Calculated properties

* FeNi₈Ag₂ [C2/m]: MACE-MPA-0 (machine-learned potential) volume 12.3 A^3/atom
* ordered Ga₀.₈₇₅Al₀.₁₂₅Te₀.₃₇₅Se₀.₆₂₅ [P3m1], -0.75% (0001) biaxial strain: DFT-LDA theoretical E_g 0.57 eV